1. Al3 C6 Nb4 (P6<sub>3</sub>/mmc), at the lattice parameters of Zr<sub>4</sub>Al<sub>3</sub>C<sub>6</sub>: GGA-PBE density of states within about 0.4 eV of the Fermi energy 0.247 states/eV per atom
2. CuSiO3 (R32): GGA-PBEsol enthalpy of formation -1.76 eV/atom
3. In4 N1 P2 Sb1 (Pmm2): GGA-PBE enthalpy of formation 0.04 eV/atom
4. HSe (P41212): rev-vdW-DF2 C<sub>13</sub> 9.29 GPa, C<sub>33</sub> 18.66 GPa, C<sub>44</sub> 12.19 GPa, ν<sub>VRH</sub> 0.271
5. Mo3 Te8 W1 (Imm2), uniaxially strained by -1.2% along [010]: LDA (remark: doubtful) electron effective mass 0.49 m0
6. IrCoGeSi (P21): LDA (remark: doubtful: the average over energy may be far from the value at the Fermi level itself, and can even change the other way) density of states within about 0.2 eV of the Fermi energy 0.349 states/eV per atom
7. B2 Hg1 Li1 Si2 (P-3m1), P = 3 GPa: PET-OMAD-S (machine-learned potential) volume 13.5 Å3/atom
8. As1 Au2 La2 Sn1 (P-6m2), -3% (0001) biaxial strain: GGA-PBEsol computed energy band gap 0.00 eV
9. anti-NiAs-type niobium nitride, +1.6% (0001) biaxial strain: TPSS computed energy band gap 0.00 eV; vs experiment: unstrained NbN (phase not stated): band gap 0 eV (a metal, no gap)
10. BiIn2SbTe6 (R3m), +2% biaxial strain in the (001) plane: PBE+D3(BJ) strain component in the direction normal to (001) -2.793 %
11. Ti2CO2 (I-4m2), +2% uniaxial strain along [100]: GGA-PBEsol unit-cell parameter c 11.63 Å, ρ 3.688 g/cm³, mean NN distance 1.877 Å, minimum distance from C to its nearest neighbors 2.034 Å, maximum distance from C to its first-shell neighbors 2.041 Å, mean strain normal to the load axis -1.116 %
12. half-Heusler YNiBi (F-43m), +1.5% (001) biaxial strain: revPBE frequency of the lowest Γ-point optical mode (negative values denote imaginary frequencies) 136.2 cm^-1